intermetallic PtNiAl₃ [P2₁/m, No. 11]
functional: PET-OMat-S (machine-learned potential)
enthalpy of formation: -0.78 eV per atom

Cu2TeBr6 [R-3], sheet, 1 layer
functional: r2SCAN+D3(BJ)
enthalpy of formation: -0.47 eV per atom